DFT results

Calculations on conduction electrons in La3BO3N2 (#62) with HSE06 + SOC yield a thermoelectric power (TEP) at 600 K with doping of 1e+18 per cubic centimetre of -520 μV K⁻¹, a thermoelectric power (TEP) at 600 K with doping of 1e+19 per cubic centimetre of -324 μV K⁻¹ and a thermoelectric power (TEP) at 600 K with doping of 1e+20 per cubic centimetre of -145 μV K⁻¹. With r2SCAN + SOC, we obtain for conduction electrons in BaLaCuSeS2 (#63) a thermoelectric power (TEP) at 600 K with doping of 1e+18 per cubic centimetre of -549 μV K⁻¹, a thermoelectric power (TEP) at 600 K with doping of 1e+19 per cubic centimetre of -352 μV K⁻¹, a thermoelectric power (TEP) at 600 K with doping of 1e+20 per cubic centimetre of -166 μV K⁻¹ and a thermoelectric power (TEP) at 600 K with doping of 1e+21 per cubic centimetre of -44 μV K⁻¹. Calculations on holes in LiYCu2P2 (P-3m1) with HSE06 + SOC yield a thermoelectric power (TEP) at 600 K with doping of 1e+18 per cubic centimetre of -20 μV K⁻¹, a thermoelectric power (TEP) at 600 K with doping of 1e+19 per cubic centimetre of -20 μV K⁻¹, a thermoelectric power (TEP) at 600 K with doping of 1e+20 per cubic centimetre of -10 μV K⁻¹ and a thermoelectric power (TEP) at 600 K with doping of 1e+21 per cubic centimetre of 49 μV K⁻¹. Calculations on free holes in niobia (Nb2O5) (#11) with r2SCAN + SOC yield a thermoelectric power (TEP) at 600 K with doping of 1e+18 per cubic centimetre of 792 μV K⁻¹, a thermoelectric power (TEP) at 600 K with doping of 1e+19 per cubic centimetre of 594 μV K⁻¹, a thermoelectric power (TEP) at 600 K with doping of 1e+20 per cubic centimetre of 397 μV K⁻¹ and a thermoelectric power (TEP) at 600 K with doping of 1e+21 per cubic centimetre of 210 μV K⁻¹. With r2SCAN + SOC, we obtain for free holes in YbIn2Se4 (#66) (remark: The undoped crystal's own electrons and holes change the coefficient by 10 μV/K or more up to 10²¹ per cm³ at 300 K, up to 10²¹ at 600 K and up to 10²¹ at 900 K, and the second set's often at heavier doping and lower temperature too. Those values, of which some even have their sign reversed, hang on the overlap, and on giving electrons and holes the same relaxation time. r2SCAN can close a real gap. HSE06 gives these bands a gap of 0.88 eV; The holes are so heavy that they may hop rather than move in bands, which the calculation assumes) a thermoelectric power (TEP) at 600 K with doping of 1e+18 per cubic centimetre of -76 μV K⁻¹, a thermoelectric power (TEP) at 600 K with doping of 1e+19 per cubic centimetre of -76 μV K⁻¹, a thermoelectric power (TEP) at 600 K with doping of 1e+20 per cubic centimetre of -78 μV K⁻¹ and a thermoelectric power (TEP) at 600 K with doping of 1e+21 per cubic centimetre of -92 μV K⁻¹. With HSE06 + SOC, we obtain for free holes in cesium hexafluoroplatinate(IV) (Cs2PtF6) (#164) (remark: The holes are so heavy that they may hop rather than move in bands, which the calculation assumes) a thermoelectric power (TEP) at 600 K with doping of 1e+18 per cubic centimetre of 805 μV K⁻¹, a thermoelectric power (TEP) at 600 K with doping of 1e+19 per cubic centimetre of 607 μV K⁻¹, a thermoelectric power (TEP) at 600 K with doping of 1e+20 per cubic centimetre of 408 μV K⁻¹ and a thermoelectric power (TEP) at 600 K with doping of 1e+21 per cubic centimetre of 203 μV K⁻¹. Calculations on conduction electrons in matlockite-type calcium hydride chloride with r2SCAN + SOC yield a thermoelectric power (TEP) at 600 K with doping of 1e+18 per cubic centimetre of -538 μV K⁻¹, a thermoelectric power (TEP) at 600 K with doping of 1e+19 per cubic centimetre of -342 μV K⁻¹, a thermoelectric power (TEP) at 600 K with doping of 1e+20 per cubic centimetre of -160 μV K⁻¹ and a thermoelectric power (TEP) at 600 K with doping of 1e+21 per cubic centimetre of -47 μV K⁻¹. With r2SCAN + SOC, we obtain for electrons in InB3O6 (C2) a thermoelectric power (TEP) at 600 K with doping of 1e+18 per cubic centimetre of -521 μV K⁻¹, a thermoelectric power (TEP) at 600 K with doping of 1e+19 per cubic centimetre of -325 μV K⁻¹ and a thermoelectric power (TEP) at 600 K with doping of 1e+20 per cubic centimetre of -145 μV K⁻¹. With r2SCAN + SOC, we obtain for free holes in bismuth diselenide (BiSe2) (#12) (remark: The undoped crystal's own electrons and holes change the coefficient by 10 μV/K or more up to 10¹⁹ per cm³ at 600 K and up to 10²⁰ at 900 K, and the second set's often at heavier doping and lower temperature too. Those values, of which some even have their sign reversed, hang on the gap, and on giving electrons and holes the same relaxation time. r2SCAN usually makes a gap too narrow. HSE06 gives these bands a gap of 0.45 eV) a thermoelectric power (TEP) at 600 K with doping of 1e+18 per cubic centimetre of 19 μV K⁻¹, a thermoelectric power (TEP) at 600 K with doping of 1e+19 per cubic centimetre of 373 μV K⁻¹, a thermoelectric power (TEP) at 600 K with doping of 1e+20 per cubic centimetre of 260 μV K⁻¹ and a thermoelectric power (TEP) at 600 K with doping of 1e+21 per cubic centimetre of 99 μV K⁻¹. Calculations on conduction electrons in BiScSe3 (#160) with r2SCAN + SOC (remark: The undoped crystal's own electrons and holes change the coefficient by 10 μV/K or more up to 10¹⁸ per cm³ at 600 K and up to 10¹⁹ at 900 K, and the second set's often at heavier doping and lower temperature too. Those values hang on the gap, and on giving electrons and holes the same relaxation time. r2SCAN usually makes a gap too narrow. HSE06 gives these bands a gap of 0.65 eV) yield a thermoelectric power (TEP) at 600 K with doping of 1e+18 per cubic centimetre of -450 μV K⁻¹, a thermoelectric power (TEP) at 600 K with doping of 1e+19 per cubic centimetre of -304 μV K⁻¹, a thermoelectric power (TEP) at 600 K with doping of 1e+20 per cubic centimetre of -142 μV K⁻¹ and a thermoelectric power (TEP) at 600 K with doping of 1e+21 per cubic centimetre of -31 μV K⁻¹. Calculations on conduction electrons in Ag3BiS3 (#161) with HSE06 + SOC yield a thermoelectric power (TEP) at 600 K with doping of 1e+18 per cubic centimetre of -617 μV K⁻¹, a thermoelectric power (TEP) at 600 K with doping of 1e+19 per cubic centimetre of -419 μV K⁻¹, a thermoelectric power (TEP) at 600 K with doping of 1e+20 per cubic centimetre of -227 μV K⁻¹ and a thermoelectric power (TEP) at 600 K with doping of 1e+21 per cubic centimetre of -74 μV K⁻¹. With r2SCAN + SOC, we obtain for conduction electrons in Cu2Al2TeSe3 (#5) a thermoelectric power (TEP) at 600 K with doping of 1e+18 per cubic centimetre of -359 μV K⁻¹, a thermoelectric power (TEP) at 600 K with doping of 1e+19 per cubic centimetre of -176 μV K⁻¹ and a thermoelectric power (TEP) at 600 K with doping of 1e+20 per cubic centimetre of -60 μV K⁻¹.